First-principles data

Calculations on a N substitutional on S (N_S) in ReSSe (I-4m2) (1 in 8) with HSE06 (remark: doubtful) yield a total magnetization of the cell of 0.000 μB and a largest atomic spin magnetic moment of 0.000 μB.

Calculations on N substituting for S (site 1 of 2) in 4Hb-TaS2 (P63/mmc) (1 in 24) with HSE06+D3(BJ) yield a substitution energy of 1.08 eV.

With r2SCAN+D3(BJ), we obtain for a 2D slab of TaSe2 (R-3m) (4 layers) a cleavage energy of 0.48 J m⁻².

With rMS-RPBEl, we obtain for A15 V3As (Pm-3n) a theoretical bandgap energy of 0.00 eV. In experiments on V3As (Pm-3n), the band gap is 0 eV (A15, a metal, no gap).